Calculated properties

| crystal | case | functional | remark | result |
|---|---|---|---|---|
| SiO2 on 4H-SiC(11-20) | Si atom (bonded to 3 O at 1.58 to 1.76 Å and 1 C at 1.85 Å; 3.3 Å from the defect's centre; 0.8 Å into the amorphous SiO2 from the interface) at interstitial C (charge +2; 0.7 Å into the amorphous SiO2 from the interface) in a stack | PBEsol ΔSCF on HSE06 geometries | atoms' shifts narrowly missed their lab check; one small model of the interface; atoms move off their sites; the frozen core made Si's shifts 12% too large in test molecules | Si 2p core-level shift relative to the same atom in the defect-free structure 1.69 eV; initial-state term of ΔEB(Si 2p) relative to the same atom in the defect-free model 1.73 eV; Si 2p chemical shift due to final-state effects, relative to the same atom in the defect-free system -0.04 eV |
| Si(001)–SiO2 interface model 2 | Si atom (bonded to 1 O at 1.65 Å and 3 Si at 2.31 to 2.38 Å; 1.7 Å from the defect's centre; 1.2 Å into the Si from the interface) at an O vacancy with added H (charge -1; 1.1 Å into the Si from the interface) in a stack | r2SCAN ΔSCF on HSE06 geometries | atoms' shifts narrowly missed their lab check; one small model of the interface; the passivant doesn't stay bonded at the defect; the frozen core made Si's shifts 12% too large in test molecules | Si 2p core-level shift relative to the mean binding energy inside defect-free Si 0.49 eV |